Computed values

RPBE on rescaled r2SCAN geometries predicts that a free-standing 1.2 nm diameter [100] nanowire of TaP in I41md (24 atoms per repeat, as Ta12P12, 300 K, current along the wire) (remark: not checked against measurements; functionals differ widely on its moments; another spin state competes) has a ballistic conductance at E − EF = -0.2 eV of 3.88 G₀ and a ballistic conductance at E − EF = -0.1 eV of 4.78 G₀.